Simulation summary

Calculations on MgZnCd4O6 (space group P3m1) with AM05 (remark: doubtful: it includes the strain energy of another functional's geometry) yield a mixing energy relative to MgZn5O6 and MgCd5O6 in the P3m1 structure of 26.05 meV per atom.
Calculations on MgZn2Cd3O6 (space group P3m1) with DFT-PBE yield a mixing energy relative to MgZn5O6 and MgCd5O6 in the P3m1 structure of 31.69 meV per atom.